Calculated properties

We ran LAK on ZrCo2Si2 (I4/mmm) (remark: not checked against measurements) and found that its ρλ along the a axis at constant λ is 17.2 ×10⁻¹⁶ Ω m², its resistivity–mean free path product for transport along c, constant-λ approximation is 9.19 ×10⁻¹⁶ Ω m² and its directionally averaged resistivity–mean free path product, constant-λ approximation is 13.3 ×10⁻¹⁶ Ω m².

When a neutral He atom interacting with a neutral In atom in vacuum (ΔE = E_pair − ΣE_atom, lowest electronic state identified) is calculated with scalar-relativistic ωB97M-V (remark: not checked against measurements), the interaction energy at a separation of 2.2 Å is 0.332 eV, the interaction energy at a separation of 2.4 Å is 0.167 eV, the interaction energy at a separation of 2.6 Å is 0.079 eV and the interaction energy at a separation of 2.8 Å is 0.033 eV.

When the MoCl₄ + SiH₃Cl abstraction channel of the gas-phase MoCl₅ + SiH₃ reaction is calculated with ωB97M-V//ωB97X-D3(BJ) (remark: this method missed its lab check on transition metals' reaction enthalpies), the ΔH_rxn at 298 K is -302.8 kJ mol⁻¹, the ΔG_rxn (100 °C, 1 bar) is -301.8 kJ mol⁻¹, the ΔG_rxn (200 °C, 1 bar) is -301.0 kJ mol⁻¹, the ΔG_rxn (300 °C, 1 bar) is -300.0 kJ mol⁻¹ and the ΔG_rxn (400 °C, 1 bar) is -299.0 kJ mol⁻¹.

We ran ωB97X-D3(BJ) on gaseous MnF4⁻ (quintet, anion of: manganese tetrafluoride) and found that its center-to-ligand Mn-F separation is 1.810 angstrom, its minimum bond angle θ(F–Mn–F) is 94 ° and its max. bond angle F-Mn-F is 151 °.

When an adsorbed rhodium cluster of 4 atoms on clean MgO(100) (non-reacted adsorption configuration) is calculated with PBEsol (remark: the same calculation in r2SCAN+rVV10 missed its lab check), the energy of the heaped or upright form less the flat-lying form is -0.71 eV.

We ran scalar-relativistic LDA on a neutral Ge atom interacting with a neutral Tc atom in vacuum (energies in the center-of-mass system, classical scattering by the repulsive branch of the lowest state identified) (remark: not checked against measurements) and found that its transport cross section at 100 eV is 4.27 Å², its transport cross section at 300 eV is 2.70 Å², its transport cross section at 1000 eV is 1.46 Å² and its transport cross section at 3000 eV is 0.795 Å².

When the reaction O-H* + AlMe2(OiPr) → O-AlMe2* + iPrOH (AlMe2(OiPr) = isopropoxodimethylaluminium) at a full inhibitor layer of aniline (bound by aniline + OH* → C6H6N* + H2O; 4.5 per nm²), less one molecule per cell, on amorphous Al₂O₃ film surface with an areal OH density of 7.2/nm² (A = 1.11 nm² per cell) is calculated with r²SCAN+rVV10 (remark: an unconfirmed saddle; one patch of a glass that a learned potential made; the slab has a lower form), the reacting H-O distance at the transition state (shorter of two) is 1.18 angstrom, the transition-state H-O distance of the reacting pairs, longer of the two is 1.29 angstrom, the reacting Al-O distance at the transition state, shortest of 3 is 1.83 angstrom and the longest reacting Al–O distance at the TS (of 3) is 2.78 angstrom.

When an O atom (bonded to 3 In at 2.12 to 2.19 Å) in low-density non-crystalline InGaZnO₄ (mass density 4.75 g/cm³) (defect-free quenched configuration #1) is calculated with HSE06 on r²SCAN geometries (remark: such values missed their lab check; a learned potential made the glass), the ¹⁷O quadrupolar coupling constant C_Q is 5.46 MHz.

When polar orthorhombic (Pca21) HfO2 with Ce on 6.25% of the cation sites, with the dopants filling adjacent cation planes in turn, normal to the polar phase's b axis (stress-free, Hf30Ce2O64 cell, uniform polarization reversal with the polar and spacer layers swapping roles) is calculated with PBEsol (remark: not checked against measurements; another path to the same state is lower), the ΔE_sw (switching barrier) is 85.9 meV per formula unit.

We ran r2SCAN on an In atom (bonded to 5 O; 3.93 Å from the defect) at interstitial H (charge +1; as a hydroxyl; nearest metals Zn at 2.4 Å, Zn at 2.6 Å, In at 2.6 Å, In at 2.8 Å and In at 3.0 Å) in amorphous In-Zn oxide (In:Zn = 1:1) (remark: not checked against measurements; a learned potential made the glass; without the cell's charged background, about 0.2 eV higher per unit of positive charge; with the core hole its sign may differ) and found that its In 1s binding energy shift without final-state effects, relative to the In average in the defect-free film is 0.14 eV and its initial-state ΔBE(In 1s) vs. the same atom without the defect is 0.02 eV.

When a defect pair of a vacant O site and H in an interstitial position in rhombohedral lanthanum aluminate (R3̄c) (charge +1, C2 symmetry, local vibrational mode: the 3rd highest of 3) is calculated with HSE06 at r²SCAN's lattice (remark: the H fills the vacancy), the harmonic mode frequency ω (80-site supercell, Brillouin zone sampled at one point) is 963 cm⁻¹.

We ran r²SCAN+rVV10//rev-vdW-DF2 on the CH₃O adsorbate layer on the Si termination of HfSi(210) (axis convention b < c < a) (in-plane cell area 1.07 nm²) (remark: not checked against measurements; the surface itself rearranges; at best metastable in rev-vdW-DF2; may be far too high, as forms that rebuild the surface were set aside) and found that its ΔE_f per adsorbate at θ = 12.2 nm⁻² (ref. CH₄(g), H₂O(g), H₂(g)) is 0.57 eV.